DFT results

RPBE//rev-vdW-DF2 predicts that the reaction CCHC* → CHC* + C* on Rh(111) precovered with 4.0 CO per nm² (1.01 nm² cell) (remark: not checked against measurements) has an energy change of the surface reaction, each species adsorbed on its own of 0.36 eV.

optB88-vdW//rev-vdW-DF2 predicts that the reaction Cu(CF3C(O)CC(CF3)O)(vtms)* → Cu(vtms)* + CF3C(O)CC(CF3)O* on Cu(111) (vtms: vinyltrimethylsilane, SiC5H12) (remark: this method puts whole depositions too far uphill) has an energy change of the surface reaction, each species adsorbed on its own of 0.27 eV.

optB88-vdW//rev-vdW-DF2 predicts that the reaction MoCp2* + H* → Mo(Cp)* + CpH* on Mo(321) (remark: this method puts whole depositions too far uphill) has an energy change of the surface reaction, each species adsorbed on its own of 0.58 eV.

r²SCAN+rVV10//rev-vdW-DF2 predicts that the reaction ScHCp2* + H* → ScCp2* + H2* on Al/Sc-terminated Al3Sc(111) (remark: this method puts whole depositions too far uphill) has an energy change of the surface reaction, each species adsorbed on its own of 0.64 eV.

r²SCAN+rVV10//rev-vdW-DF2 predicts that the Langmuir–Hinshelwood step cyclo[C(CHCH2)CHCHCHCHCH](a) + O(a) → cyclo[C(CHCH)CHCHCHCHCH](a) + OH(a) over Ru(10-15) (remark: not checked against measurements) has an energy change of the surface reaction, each species adsorbed on its own of 0.24 eV.

rev-vdW-DF2//r²SCAN+rVV10 gives the reaction C4H9S* + H2O → BuSH + OH* at a full inhibitor layer of butanethiol (bound by BuSH + OH* → C4H9S* + H2O; 4.1 per nm²) on amorphous WO3 with 4.1 OH per nm² (a model of tungsten's native oxide) (1.46 nm² cell) (remark: r2SCAN+rVV10 missed its lab check on layers' densities and losses; one patch of a glass that a learned potential made) a reaction energy from the separated reactants to the adsorbed products of -0.59 eV, an E(separated products) − E(separated reactants) of 0.00 eV and an E_des of the gaseous product of 0.59 eV.

rev-vdW-DF2//r²SCAN+rVV10 gives the reaction [C4H9S]* + HfCp2Cl2 → Cl* + [C4H9S]Hf(C5H5)2Cl (HfCp2Cl2 = dichlorobis(cyclopentadienyl)hafnium) at a full inhibitor layer of butanethiol (bound by BuSH + OH* → C4H9S* + H2O; 3.3 per nm²) on amorphous HfO2 with 6.7 OH/nm² (1.19 nm² cell) (remark: not checked against measurements; one patch of a glass that a learned potential made) a reaction energy from the separated reactants to the adsorbed products of -0.05 eV.

rev-vdW-DF2 predicts that the elementary step CH3NCH2* → CH2NCH2* + H* at the N/Ti-terminated (100) surface of TiN (remark: not checked against measurements) has an energy change of the surface reaction, each species adsorbed on its own of 0.83 eV.

optB88-vdW//r²SCAN+rVV10 gives the reaction [CHO2]* + Ru(tmm)(CO)3 → [CHO2]Ru(tmm)(CO)2* + CO (Ru(tmm)(CO)3 = tricarbonyl(trimethylenemethane)ruthenium) at a full inhibitor layer of HCOOH (bound by HCOOH + OH* → CHO2* + H2O; 1.4 per nm²), less one molecule per cell, on methylated a-SiO2 slab modeling SiOCH, bearing 2.8 Si-CH3 groups and 1.4 OH groups per nm² (1.45 nm² cell) (remark: not checked against measurements; one patch of a glass that a learned potential made; the slab may have a lower form) a reaction energy from the separated reactants to the adsorbed products of 0.62 eV and an E(separated products) − E(separated reactants) of 0.91 eV.

HSE06-D3(BJ)//r²SCAN+rVV10 gives the reaction C3H9OSi* + H2O → C3H10OSi + OH* at a full inhibitor layer of (dimethylamino)trimethylsilane (bound by SiMe3(NMe2) + H* → SiC3H9* + C2H7N; 3.0 per nm²) on hydroxylated monoclinic ZrO2(-111), with 4.5 bridging OH per nm² (1.33 nm² cell) (remark: r2SCAN+rVV10 missed its lab check on layers' densities and losses) a reaction energy from the separated reactants to the adsorbed products of 0.00 eV, an E(separated products) − E(separated reactants) of 0.94 eV and an E_des of the gaseous product of 0.95 eV.

RPBE//rev-vdW-DF2 predicts that SiBrCH3(ads) → CH3(ads) + SiBr(ads) on NbSi2(10-12) with Si termination (remark: not checked against measurements) has an energy change of the surface reaction, each species adsorbed on its own of -0.43 eV.

rev-vdW-DF2 predicts that the reaction cyclo[CH(O)CH2CH2CHCHCH]* + O* → cyclo[CCHCH(O)CH2CH2CH]* + OH* on W(110) (remark: not checked against measurements) has an energy change of the surface reaction, each species adsorbed on its own of 0.70 eV.

RPBE//rev-vdW-DF2 predicts that the reaction Ni(CH2CHCH2)(Cp)* → Ni(Cp)* + CH2CHCH2* on Ni/Si-terminated NiSi(111) (remark: this method puts whole depositions too far uphill) has an energy change of the surface reaction, each species adsorbed on its own of -2.44 eV.

r²SCAN+rVV10//rev-vdW-DF2 predicts that nickel–ligand bond scission Ni(CH3N(CH3)CH2C(CH3)O)* → Ni* + CH3N(CH3)CH2C(CH3)O* on Al/Ni-terminated NiAl(110) (remark: this method puts whole depositions too far uphill) has an energy change of the surface reaction, each species adsorbed on its own of 0.41 eV.

r²SCAN+rVV10//rev-vdW-DF2 gives the reaction CF2C(O)CC(CF3)O* → CF3C(O)CCO* + CF2* on Ir(211) (remark: not checked against measurements) an energy change of the surface reaction, each species adsorbed on its own of -0.90 eV.

optB88-vdW//rev-vdW-DF2 gives the splitting of surface-bound Mo(NH2)I3 into surface-bound Mo(NH)I3 and one hydrogen adatom on the (001) face of beta-Mo2N terminated by molybdenum and nitrogen (remark: this method puts whole depositions too far uphill; the program warned about an electronic state; close to its periodic image, so may depend on the cell's size) an energy change of the surface reaction, each species adsorbed on its own of 0.25 eV.

rev-vdW-DF2//r²SCAN+rVV10 gives the etch step (*Si)Si(OH)3 + OH(g) → *Si• + Si(OH)4(g) (OH• breaking the last Si-Si back bond; once the site has reacted with 2 H2O) on Si(100) 2×1 with both atoms of every dimer bearing one H (1.18 nm² cell) (remark: not checked against measurements) an energy of reaction between the separated reactants and the separated products of -3.15 eV.

optB88-vdW//rev-vdW-DF2 gives the dissociation of adsorbed Al(N(CH3)2)2Cl into adsorbed Al(N(CH3)2)2 and Cl on Al-terminated Al3Ti(110) (remark: this method puts whole depositions too far uphill) an energy change of the surface reaction, each species adsorbed on its own of 0.37 eV.

rev-vdW-DF2 predicts that the splitting of surface-bound NO into adsorbed nitrogen and oxygen atoms on Si-terminated CoSi2(111) (remark: not checked against measurements; the surface itself rearranges) has an energy change of the surface reaction, each species adsorbed on its own of -1.36 eV.

ωB97M-V//r²SCAN+rVV10 gives the reaction [C2H5O]* + Mo(NtBu)2(NMe2)2 → NMe2* + [C2H5O]Mo(NtBu)2(NMe2) (Mo(NtBu)2(NMe2)2 = bis(tert-butylimido)bis(dimethylamido)molybdenum) at a full inhibitor layer of ethanol (bound by EtOH + OH* → C2H5O* + H2O; 5.4 per nm²), less one molecule per cell, on amorphous Al2O3 with 7.2 OH/nm² (1.11 nm² cell) (remark: not checked against measurements; one patch of a glass that a learned potential made; the slab has a lower form) an E(separated products) − E(separated reactants) of 0.40 eV.

RPBE//rev-vdW-DF2 predicts that Si2Cl6* → 2 SiCl3* on Si-terminated TaSi2(10-12) (remark: not checked against measurements) has an energy change of the surface reaction, each species adsorbed on its own of -0.76 eV.

rev-vdW-DF2 predicts that H loss from adsorbed SiH2Cl2 to give SiHCl2* and H* on Co/Si-terminated CoSi(100) with 20.5 atoms/nm² of predeposited Co (1.17 nm² cell) (remark: not checked against measurements; it may split as it lands; an adsorbed state may be short-lived) has an energy change of the surface reaction, each species adsorbed on its own of -2.17 eV.

RPBE//rev-vdW-DF2 gives the reaction Al(N(CH3)2)I* → AlI* + N(CH3)2* on Al-terminated θ-CuAl2(001) (remark: this method puts whole depositions too far uphill) an energy change of the surface reaction, each species adsorbed on its own of 0.65 eV.

ωB97M-V//r²SCAN+rVV10 predicts that the reaction N-H* + Ru(tmm)(CO)3 → N-Ru(CO)3(tmm·H)* (with one of the surface's NH2 pulled off it and onto the Ru in the product's settled form, so that the unit has no bond to the surface; Ru(tmm)(CO)3 = tricarbonyl(trimethylenemethane)ruthenium) on AlN(0001) with 3/4 ML NH2 and 1/4 ML NH3 on the top-layer Al atoms (1.00 nm² cell) (remark: not checked against measurements; a product has no bond to the surface, and might desorb; other bonds change too; the polar slab has an unscreened field) has a ΔE_rxn (separated reactants → adsorbed products, surface annealed) of 1.45 eV.